DFT results

A Fe-on-Sc substitution (Fe_Sc) in cubic scandium oxide (Ia-3) (on the 8a site with 6 O neighbours at a mean 2.12 Å) was studied in HSE06, where its nearest-neighbor Fe-O distance (charge state +3) equals 1.88 Å, its displacement of Fe from the lattice site in charge state +3 equals 0.00 Å, its nearest-neighbor Fe-O distance (charge state +2) equals 1.89 Å, its displacement of Fe from the lattice site in charge state +2 equals 0.00 Å, its nearest-neighbor Fe-O distance (charge state +1) equals 1.88 Å and its displacement of Fe from the lattice site in charge state +1 equals 0.00 Å. A Fe-on-Y substitution (Fe_Y) in cubic yttrium oxide (Ia-3) (on the 8a site with 6 O neighbours at a mean 2.28 Å) was studied in HSE06 (remark: this charge state isn't settled), where its nearest-neighbor Fe-O distance (charge state +3) equals 1.84 Å and its displacement of Fe from the lattice site in charge state +3 equals 0.39 Å.